At the r²SCAN level, BaSrNi2Sn2 in Cm (1 + 1 superlattice) shows a theoretical density of 6.049 g cm⁻³, an average nearest-neighbour interatomic distance of 2.666 angstrom, a unit cell dimension b of 4.418 angstrom, a lattice parameter c of 5.867 angstrom, a cell angle beta (conventional cell) of 100.2 ° and an average Sr nearest-neighbor distance of 2.917 angstrom.
According to GGA-PBEsol, TiVB2 in Pmc21 (2 + 2 superlattice) has a V/N of 9.6 A^3/atom.
At the PET-OMat-S (machine-learned potential) level, CoPdGe2 in P21/c (2 + 2 superlattice) shows a bulk elastic modulus of 138 GPa.
At the r2SCAN+D3(BJ) level, GeAsSe in C2/m shows a theoretical bandgap energy of 0.66 eV.